Calculated properties

BaMgBiH (space group P4/nmm), (100) surface plane, thickness t = 4.7 Å by HISS => calculated minimum vertical band gap 1.749 eV
Fe3CoPd2Ni6 (space group Pm), Cu substituting for Fe (next to 9 Ni and 3 Pd), 1 in 6 by EV93 => density of states within about 0.4 eV of the Fermi energy 0.776 states/eV per atom, spin polarisation in the vicinity of the Fermi level -58.25 %, net magnetic moment of the simulation cell (spin only) 26.53 μB, maximum local spin moment 2.989 μB
Sc4C2SbTe (space group P-6m2) by PET-MAD-S 1.6 (machine-learned potential) => bulk modulus B 95 GPa
ZrVSnSe6 (space group Cm), free-standing 2D crystal, 1-layer by r2SCAN+D3(BJ) => magnetic moment per atom 0.1 Bohr magnetons per atom
ordered In0.25Al0.75As0.5Sb0.5 (space group R3m), (11-20) surface plane, thickness t = 4.3 Å by r2SCAN+D3(BJ)-ATM => specific surface energy 0.6 J m-2
Ru4Ir4Co (space group I4/mmm), (110) surface plane, thickness t = 11.3 Å by vdW-DF2 => density of states within about 0.2 eV of the Fermi energy 1.251 states/eV per atom
HgPtCl6 (space group C2/m), free-standing 2D crystal, layer count 3 by HSE06+D3 => calculated energy band gap 2.5 eV
FeCo3 (space group R-3m), (11-20) surface plane, thickness t = 6.2 Å by DFT-PBEsol => specific surface energy 2.9 J m-2
ScZr4In5 (space group P4/mmm) by DFT-r2SCAN => density of states within about 0.2 eV of the Fermi energy 0.690 states/eV per atom
Au3In2Sb (space group Cmcm), (010) surface plane, thickness t = 7.4 Å by DFT-HSE06 => vacuum work function 4.2 eV
NbMoSi (space group Pnma), V_Si⁰, 24-atom supercell by mBEEF => density of states within about 0.4 eV of the Fermi energy 0.638 states/eV per atom
Rh2Ir3Pt3 (space group C222) by MACE-MPA-0 (machine-learned potential) => formation energy from the elements 0.0 eV atom⁻¹